Calculated properties

[r2SCAN] C2 Ca1 O4 (Pmna): mean Bader basin volume V_Bader of Ca = 12.1 Å3, mean Bader basin volume V_Bader of C = 5.2 Å3, mean Bader basin volume V_Bader of O = 17.2 Å3
[r2SCAN+rVV10] C13H11N (P21): average net Bader charge per C atom = 0.03 e, average net Bader charge per H atom = 0.08 e, average net Bader charge per N atom = -1.30 e
[r2SCAN+rVV10] C6H5HgN5S2 (C2/c): computed Eg (direct) = 2.78 eV, computed Eg^SOC = 2.77 eV
[HSE06] Sr-Rh-Bi compound Sr3Rh2Bi4 (C2/m): computed Eg^SOC = 0.00 eV
[r2SCAN] titanium zinc antimonide (TiZnSb) (P4/nmm): Ti local moment = 0.27 μ_B
[r2SCAN+rVV10] potassium sodium magnesium bromide (K2NaMgBr5) (Cmc21): splitting of the top two valence bands = 0.00 eV
[r2SCAN with spin–orbit coupling] Au1 P1 S4 (P-1): electronic band gap at the r2SCAN+SOC level = 1.18 eV
[r2SCAN] Fe-Al compound Fe4Al13 (C2/m): bulk elastic modulus = 119 GPa